1. (100)-oriented Mg3NF3 surface (Pm-3m), top layer MgF2, then Mg2NF, from the bulk band edges: DFT-HSE06 E_vac − E_VBM 5.24 eV
2. (150)-oriented MoV2O8 surface (Cmm2), top layer a half-occupied layer of O, then O, from the bulk band edges: DFT-HSE06 E_vac − E_VBM 9.40 eV
3. (10-14)-oriented ilmenite-type MnZnO3 surface, top layer O, then 2 O, from the bulk band edges: DFT-HSE06 E_vac − E_VBM 8.14 eV
4. (010)-oriented double perovskite OsFeCa2O6 surface, top layer a half-occupied layer of O, then a half-occupied layer of O, Ca, O, FeOs, O, Ca, 2 O, 2 O and Ca, from the bulk band edges: r²SCAN+U E_vac − E_VBM 5.14 eV